Calculated properties

Calculations on SrCaCd in P4/nmm with HSE06 yield an electronic DOS in a window of about ±0.2 eV centered on the Fermi energy of 0.823 states/eV per atom.
With HSE06, we obtain for famatinite (Cu3SbS4) (+2% strain along [100], no Poisson relaxation) an energy difference ΔE with respect to the unstrained lattice of 2.254 meV atom⁻¹ and a longitudinal stress in uniaxial tension (+) or compression (−) of 1.805 GPa.
With PET-OMat-S (machine-learned potential), we obtain for InAlS2 in I4/mcm an E_form of -0.85 eV atom⁻¹.
Calculations on Ta2Ti3Ge in R-3m with HSE06 yield an E_form of -0.11 eV atom⁻¹.
Calculations on Ti5MoN6 in P-3m1, #164 with HSE06 yield a V/N of 9.4 A^3/atom.
Calculations on Ba4LiZn3Ge4 in I-42m, #121 with r2SCAN yield an electronic DOS in a window of about ±0.4 eV centered on the Fermi energy of 0.333 states/eV per atom.
With HSE06, we obtain for ScIn2AlN4 in R-3m (+2.4% biaxial strain in the (0001) plane) a calculated smallest direct gap of 2.823 eV.
Calculations on Al2S3 in R-3, #148 with PBEsol yield a V/N of 17.5 A^3/atom.